First-principles data

At the MACE-MPA-0 (machine-learned potential) level, Cs3BrI2 [P4/mmm] (+1% (001) biaxial strain) shows a lowest optical phonon at the zone centre (negative if imaginary) of 18.13 cm⁻¹.